| Crystal | Symmetry | Case | Method | Formation energy E_f [eV] |
|---|---|---|---|---|
| HfPtNiZn | F-43m | neutral Zn-on-Pt antisite, 32-atom cell, from the pure elements | DFT (r2SCAN) | 1.6 |